{"compound": "rearranged configuration of F- and NH-bearing amorphous Si3N4", "system": "one impact of a neutral 50 eV Ar atom, incident at 75° from the normal, on a line that passes 0.80 Å from H 0.7 Å above the top and 1.53 Å from N at the top, slab at 0 K, at the moment of the greatest force on the projectile", "method": "RPBE on r2SCAN geometries", "remark": "not checked against measurements; one trajectory, not a mean; a learned potential made the glass", "relative potential energy (reference: substrate at rest, projectile far from the surface) [eV]": 13.22}
{"compound": "bare α-quartz SiO2(0001) with surface bonds closed into ≡Si–O–Si≡ bridges", "system": "one impact of a neutral 50 eV Ar atom, incident along the normal, aimed at a point 0.1 Å from the highest Si atom, on a line that passes 1.57 Å from O at the top and 1.51 Å from O 0.1 Å below the top, slab at 0 K, at the moment of the greatest force on the projectile", "method": "PBEsol on r2SCAN geometries", "remark": "not checked against measurements; one trajectory, not a mean", "relative potential energy (reference: substrate at rest, projectile far from the surface) [eV]": 28.97}
{"compound": "clean Ge(100) surface with the p(2×2) buckled-dimer reconstruction", "system": "one impact of a neutral 50 eV Ar atom, θi = 0°, b = 0.78 Å from Ge at −3.0 Å and 1.28 Å from Ge at −4.4 Å relative to the top, T_slab = 0 K, at max force on the projectile", "method": "r2SCAN+rVV10 on r2SCAN geometries", "remark": "not checked against measurements; one trajectory, not a mean", "relative potential energy (reference: substrate at rest, projectile far from the surface) [eV]": 23.80}
{"compound": "bare MgO(100)", "system": "one impact of a neutral 50 eV Ar atom, incident along the normal, aimed at a point 0.1 Å from the highest atom, which is O, on a line that passes 0.09 Å from O at the top and 0.10 Å from Mg 2.1 Å below the top, slab at 0 K, at the moment of the greatest force on the projectile", "method": "PBEsol on r2SCAN geometries", "remark": "not checked against measurements; one trajectory, not a mean", "relative potential energy (reference: substrate at rest, projectile far from the surface) [eV]": 16.79}
{"compound": "Si(100)-(2×1), with one F on each dimer atom", "system": "one impact of a neutral 5 eV F atom, incident along the normal, aimed at a point 0.1 Å from the highest Si atom, on a line that passes 0.59 Å from F 1.5 Å above the top and 0.10 Å from Si at the top, slab at 0 K, at the moment of the greatest force on the projectile", "method": "RPBE on r2SCAN geometries", "remark": "not checked against measurements; one trajectory, not a mean", "relative potential energy (reference: substrate at rest, projectile far from the surface) [eV]": 0.74}
{"compound": "pristine W(110)", "system": "one impact of a neutral 50 eV Ar atom, θi = 0°, aim point 0.1 Å off the centre of the largest gap between the top atoms, impact parameters 1.57 Å and 1.73 Å to two W atoms at the top, T = 0 K, at the instant of maximum force on the projectile", "method": "PBEsol on r2SCAN geometries", "remark": "not checked against measurements; one trajectory, not a mean", "relative potential energy (reference: substrate at rest, projectile far from the surface) [eV]": 30.95}
{"compound": "chlorine-terminated Si0.5Ge0.5 (100) in the 2×1 reconstruction with singly capped dimer atoms", "system": "one impact of a neutral 25 eV Kr atom, 0° incidence, line of flight 0.53 Å from Cl located 2.0 Å above the top and 1.22 Å from Ge located at the top, surface temperature 0 K, at the frame of greatest force on the projectile", "method": "r2SCAN meta-GGA", "remark": "not checked against measurements; one trajectory, not a mean", "relative potential energy (reference: substrate at rest, projectile far from the surface) [eV]": 9.25}
{"compound": "bare (100)-oriented TiN surface", "system": "one impact of a neutral 25 eV Kr atom, incident along the normal, aimed at a point 0.1 Å from the highest Ti atom, on a line that passes 0.10 Å from Ti 0.2 Å below the top and 0.10 Å from N 2.2 Å below the top, slab at 0 K, at the moment of the greatest force on the projectile", "method": "PBEsol on r2SCAN geometries", "remark": "not checked against measurements; one trajectory, not a mean", "relative potential energy (reference: substrate at rest, projectile far from the surface) [eV]": 11.13}
{"compound": "α-Al2O3(0001) surface with 15.3 nm⁻² bridging OH groups", "system": "one impact of a neutral 25 eV Ar atom, incident normal to the surface, aimed at a point 0.1 Å from the highest Al atom, on a line 1.63 Å from H 0.8 Å above the top and 1.67 Å from H 0.8 Å above the top, slab at 0 K, at the time of maximum force acting on the projectile", "method": "HSE06 on r2SCAN geometries", "remark": "not checked against measurements; one trajectory, not a mean", "relative potential energy (reference: substrate at rest, projectile far from the surface) [eV]": 14.30}
{"compound": "pristine Ru(0001)", "system": "one impact of a neutral 50 eV Ar atom, θi = 0°, aim point 0.1 Å off the centre of the largest gap between the top atoms, impact parameters 1.46 Å and 1.58 Å to two Ru atoms at the top, T = 0 K, at the instant of maximum force on the projectile", "method": "RPBE on r2SCAN geometries", "remark": "not checked against measurements; one trajectory, not a mean", "relative potential energy (reference: substrate at rest, projectile far from the surface) [eV]": 26.75}
{"compound": "fluorinated (-111) surface of monoclinic HfO2 with 18.3 fluorine atoms per square nanometer", "system": "one impact of a neutral 5 eV O atom, normal-incidence trajectory, lateral offset 1.14 Å from F (1.0 Å above top) and 1.30 Å from Hf (0.5 Å below top), T = 0 K, evaluated when the force on the projectile is greatest", "method": "PBEsol on r2SCAN geometries", "remark": "not checked against measurements; one trajectory, not a mean", "relative potential energy (reference: substrate at rest, projectile far from the surface) [eV]": 1.65}